DFT results

With PBEsol ΔSCF on r2SCAN+rVV10 geometries, we obtain for a C atom (in C2H5S; bonded to 2 H, C and S) of reacted EtSH (split into C3H8S (with CH3 from the slab, with no bond to the surface) and H (on O)) on α-cristobalite SiO2(101) surface with 4.9 OCH3 groups per nm² (coverage 0.61 per nm²) (remark: its lab check passed, but had no case like this; other products may be lower) a C 1s core ionization energy (relative to the vacuum level of the surface with no adsorbate, calibrated using one experimental peak) of 290.38 eV.